Simulation summary

Within r²SCAN+U+rVV10 shifted to the HSE06 gap, monoclinic K₂VI₅ [C2] is found to have a n∞ of 1.90, a high-frequency dielectric constant of 3.61, a refractive index at 589 nm of 2.06, a long-wavelength Δn of 0.052, an optical anisotropy Δn (589 nm) of 0.099 and a threshold energy for direct absorption of 1 per micrometer of 2.36 eV.

trigonal Tm₂O₂Se [P-3m1] was studied in r²SCAN shifted to the HSE06 gap, where its n∞ equals 2.24, its high-frequency dielectric constant equals 5.01, its refractive index at 589 nm equals 2.31, its long-wavelength Δn equals 0.035, its optical anisotropy Δn (589 nm) equals 0.036 and its Abbe number Vd equals 26.

Within r²SCAN+U+rVV10 shifted to the HSE06 gap, rhombohedral Na₂CaMnBr₆ [R3] is found to have a n∞ of 1.79, a high-frequency dielectric constant of 3.19, a refractive index at 589 nm of 1.82, a long-wavelength Δn of 0.001, an optical anisotropy Δn (589 nm) of 0.000 and an Abbe number Vd of 32.

Within r²SCAN shifted to the HSE06 gap with spin–orbit coupling, orthorhombic Tl₂MgTe₂ [Ibam] is found to have a n∞ of 3.23, a high-frequency dielectric constant of 10.4, a refractive index at 589 nm of 4.13, a long-wavelength Δn of 0.264, an optical anisotropy Δn (589 nm) of 0.384 and a threshold energy for direct absorption of 1 per micrometer of 1.51 eV.

Within r²SCAN+rVV10 shifted to the HSE06 gap, C22H22Ag2N8O6S2 [P-1] is found to have a n∞ of 1.79, a high-frequency dielectric constant of 3.22, a refractive index at 589 nm of 1.84, a long-wavelength Δn of 0.233, an optical anisotropy Δn (589 nm) of 0.269 and an Abbe number Vd of 21.

tetragonal CuGa₄AlTe₈ [P-42m] was studied in r²SCAN+rVV10 shifted to the HSE06 gap, where its n∞ equals 3.11, its high-frequency dielectric constant equals 9.67, its refractive index at 589 nm equals 3.44, its long-wavelength Δn equals 0.097, its optical anisotropy Δn (589 nm) equals 0.532 and its threshold energy for direct absorption of 1 per micrometer equals 1.18 eV.

Within r²SCAN+rVV10 shifted to the HSE06 gap, orthorhombic Ca₃Se₂S [Immm] is found to have a n∞ of 2.21, a high-frequency dielectric constant of 4.90, a refractive index at 589 nm of 2.31, a long-wavelength Δn of 0.002, an optical anisotropy Δn (589 nm) of 0.002 and an Abbe number Vd of 17.

cubic Ra₂MnWO₆ [Fm-3m] was studied in r²SCAN+U shifted to the HSE06 gap, where its n∞ equals 2.14, its high-frequency dielectric constant equals 4.56, its refractive index at 589 nm equals 2.20, its Abbe number Vd equals 25, its threshold energy for direct absorption of 1 per micrometer equals 3.77 eV and its calculated absorption threshold measured from the band-gap energy equals 0.17 eV.

trigonal Cs₃CmSb₂O₆ [P-3m1] was studied in r²SCAN shifted to the HSE06 gap, where its n∞ equals 1.91, its high-frequency dielectric constant equals 3.64, its refractive index at 589 nm equals 1.97, its long-wavelength Δn equals 0.070, its optical anisotropy Δn (589 nm) equals 0.084 and its Abbe number Vd equals 21.

carlinite (Tl₂S) was studied in r²SCAN+rVV10 shifted to the HSE06 gap, where its n∞ equals 3.43, its high-frequency dielectric constant equals 11.8, its refractive index at 589 nm equals 4.40, its long-wavelength Δn equals 0.102, its optical anisotropy Δn (589 nm) equals 0.347 and its threshold energy for direct absorption of 1 per micrometer equals 1.55 eV.

tetragonal AlZrSbO₆ [P4₂nm] was studied in r²SCAN shifted to the HSE06 gap, where its n∞ equals 1.94, its high-frequency dielectric constant equals 3.75, its refractive index at 589 nm equals 1.97, its long-wavelength Δn equals 0.104, its optical anisotropy Δn (589 nm) equals 0.109 and its Abbe number Vd equals 44.

monoclinic Ba₆PdS₅ [C2/m] was studied in r²SCAN+rVV10 shifted to the HSE06 gap, where its n∞ equals 2.35, its high-frequency dielectric constant equals 5.54, its refractive index at 589 nm equals 2.77, its long-wavelength Δn equals 0.004, its optical anisotropy Δn (589 nm) equals 0.040 and its threshold energy for direct absorption of 1 per micrometer equals 2.23 eV.

Measurements on Li2SO4·H2O (P21) find a refractive index of 1.4863 (at 589 nm, greatest principal value) and a size of the birefringence of 0.025 (single crystal, at 532 nm). Within r²SCAN shifted to the HSE06 gap, Li2SO4·H2O [P21] is found to have a n∞ of 1.50, a high-frequency dielectric constant of 2.25, a refractive index at 589 nm of 1.51, a long-wavelength Δn of 0.018, an optical anisotropy Δn (589 nm) of 0.019 and an Abbe number Vd of 88.

Within r²SCAN+rVV10 shifted to the HSE06 gap, orthorhombic Cs₂CdHfS₄ [Fddd] is found to have a n∞ of 2.00, a high-frequency dielectric constant of 4.00, a refractive index at 589 nm of 2.07, a long-wavelength Δn of 0.084, an optical anisotropy Δn (589 nm) of 0.094 and an Abbe number Vd of 19.

Within r²SCAN shifted to the HSE06 gap, cubic Ba₄AgSb₃O₁₂ [Im-3m] is found to have a n∞ of 2.15, a high-frequency dielectric constant of 4.64, a refractive index at 589 nm of 2.26, a threshold energy for direct absorption of 1 per micrometer of 1.63 eV, a calculated absorption threshold measured from the band-gap energy of 0.38 eV and a threshold energy for direct absorption of 10 per micrometer of 3.23 eV.

Within r²SCAN+rVV10 shifted to the HSE06 gap, trigonal Cd₃PCl₃ [P-3m1] is found to have a n∞ of 2.12, a high-frequency dielectric constant of 4.49, a refractive index at 589 nm of 2.21, a long-wavelength Δn of 0.069, an optical anisotropy Δn (589 nm) of 0.081 and an Abbe number Vd of 15.

Within r²SCAN shifted to the HSE06 gap, Ag3ClF3 [P-1] is found to have a n∞ of 2.85, a high-frequency dielectric constant of 8.14, a long-wavelength Δn of 1.618, an optical anisotropy Δn (589 nm) of 0.279, a threshold energy for direct absorption of 1 per micrometer of 1.24 eV and a calculated absorption threshold measured from the band-gap energy of 0.09 eV.

triclinic FeIBr [P-1] was studied in r²SCAN+U+rVV10 shifted to the HSE06 gap, where its n∞ equals 1.97, its high-frequency dielectric constant equals 3.88, its refractive index at 589 nm equals 2.04, its long-wavelength Δn equals 0.075, its optical anisotropy Δn (589 nm) equals 0.093 and its Abbe number Vd equals 18.

monoclinic C₁₄H₂₂ [P2₁/c] was studied in r²SCAN+rVV10 shifted to the HSE06 gap, where its n∞ equals 1.67, its high-frequency dielectric constant equals 2.78, its refractive index at 589 nm equals 1.69, its long-wavelength Δn equals 0.061, its optical anisotropy Δn (589 nm) equals 0.067 and its Abbe number Vd equals 35.

Within r²SCAN shifted to the HSE06 gap with spin–orbit coupling, RbBaHgBi [F-43m] is found to have a n∞ of 4.31, a high-frequency dielectric constant of 18.6, a refractive index at 589 nm of 2.45, a threshold energy for direct absorption of 1 per micrometer of 0.82 eV, a calculated absorption threshold measured from the band-gap energy of 0.09 eV and a threshold energy for direct absorption of 10 per micrometer of 1.02 eV.

Within r²SCAN+rVV10 shifted to the HSE06 gap, monoclinic C₁₂H₁₄Br₂I₄N₂Pb [P2₁/c] is found to have a n∞ of 2.01, a high-frequency dielectric constant of 4.04, a refractive index at 589 nm of 2.12, a long-wavelength Δn of 0.216, an optical anisotropy Δn (589 nm) of 0.230 and an Abbe number Vd of 11.

monoclinic Na₅SiAs₃ [P2₁/c] was studied in r²SCAN shifted to the HSE06 gap, where its n∞ equals 2.76, its high-frequency dielectric constant equals 7.59, its refractive index at 589 nm equals 3.40, its long-wavelength Δn equals 0.078, its optical anisotropy Δn (589 nm) equals 0.122 and its threshold energy for direct absorption of 1 per micrometer equals 1.73 eV.

HfSnO4 [I-4m2] was studied in r²SCAN shifted to the HSE06 gap, where its n∞ equals 1.89, its high-frequency dielectric constant equals 3.57, its refractive index at 589 nm equals 1.92, its long-wavelength Δn equals 0.019, its optical anisotropy Δn (589 nm) equals 0.019 and its Abbe number Vd equals 42.

orthorhombic Ca(AsF₆)(BF₄) [Pnma] was studied in r²SCAN shifted to the HSE06 gap, where its n∞ equals 1.40, its high-frequency dielectric constant equals 1.96, its refractive index at 589 nm equals 1.41, its long-wavelength Δn equals 0.002, its optical anisotropy Δn (589 nm) equals 0.002 and its Abbe number Vd equals 120.

Within r²SCAN+U shifted to the HSE06 gap, orthorhombic RaEu₂NiO₅ [Immm] is found to have a n∞ of 2.16, a high-frequency dielectric constant of 4.67, a refractive index at 589 nm of 2.35, a long-wavelength Δn of 0.153, an optical anisotropy Δn (589 nm) of 0.286 and a threshold energy for direct absorption of 1 per micrometer of 2.59 eV.

Within r²SCAN shifted to the HSE06 gap, LiBiF6 [R-3] is found to have a n∞ of 1.55, a high-frequency dielectric constant of 2.41, a refractive index at 589 nm of 1.57, a long-wavelength Δn of 0.000, an optical anisotropy Δn (589 nm) of 0.000 and an Abbe number Vd of 38.

Within r²SCAN shifted to the HSE06 gap, tetragonal Li₂GdTmF₈ [I-4] is found to have a n∞ of 1.46, a high-frequency dielectric constant of 2.13, a refractive index at 589 nm of 1.47, a long-wavelength Δn of 0.011, an optical anisotropy Δn (589 nm) of 0.012 and an Abbe number Vd of 130.

monoclinic ZnCr₃O(PO₄)₃ [P2₁/m] was studied in r²SCAN+U shifted to the HSE06 gap, where its n∞ equals 1.80, its high-frequency dielectric constant equals 3.23, its refractive index at 589 nm equals 1.83, its long-wavelength Δn equals 0.049, its optical anisotropy Δn (589 nm) equals 0.053 and its Abbe number Vd equals 36.

Within r²SCAN+U shifted to the HSE06 gap, tetragonal Sr₂InMoO₆ [I4/mmm] is found to have a n∞ of 2.12, a high-frequency dielectric constant of 4.50, a refractive index at 589 nm of 2.18, a long-wavelength Δn of 0.083, an optical anisotropy Δn (589 nm) of 0.139 and a threshold energy for direct absorption of 1 per micrometer of 3.32 eV.

Within r²SCAN shifted to the HSE06 gap with spin–orbit coupling, monoclinic Rb₃BaBi(P₂O₇)₂ [P2₁] is found to have a n∞ of 1.65, a high-frequency dielectric constant of 2.71, a refractive index at 589 nm of 1.67, a long-wavelength Δn of 0.024, an optical anisotropy Δn (589 nm) of 0.027 and an Abbe number Vd of 45.

K2NiF4-type Rb₂MgF₄ was studied in r²SCAN shifted to the HSE06 gap, where its n∞ equals 1.44, its high-frequency dielectric constant equals 2.07, its refractive index at 589 nm equals 1.44, its long-wavelength Δn equals 0.001, its optical anisotropy Δn (589 nm) equals 0.001 and its Abbe number Vd equals 110.

Within r²SCAN+rVV10 shifted to the HSE06 gap, orthorhombic Ba₂GeS₄ [Ama2] is found to have a n∞ of 2.16, a high-frequency dielectric constant of 4.68, a refractive index at 589 nm of 2.25, a long-wavelength Δn of 0.055, an optical anisotropy Δn (589 nm) of 0.062 and an Abbe number Vd of 19.